Compound  Symmetry  System  Method  Remark  Result
pristine W(110)  -  surface W atom (bonded to 10 W, and to O and Cu of the adsorbate; level with the adsorbate-free surface's top heavy atom) beside the adsorbed product of the step Cu(acac)2 → Cu(acac)* + acac*, adsorbed at an areal density of 0.88/nm²  RPBE ΔSCF on r2SCAN+rVV10 geometries  its lab check passed, but had no case like this; the product may have lower forms  W 4f7/2 binding energy (referenced to the Fermi level, calibrated to one measured line) 31.34 eV; W 4f7/2 chemical shift referenced to the substrate's own W 4f7/2 line -0.05 eV
hafnium zirconate  P-1  Cr interstitial defect (Cr(i)), chemically ordered alloy  r2SCAN  a lower state may be missing  number of unpaired spins in charge state +5 1; number of unpaired spins in charge state +4 2; number of unpaired spins in charge state +3 3; number of unpaired spins in charge state +2 4; number of unpaired spins in charge state +1 3; number of unpaired spins in charge state -3 1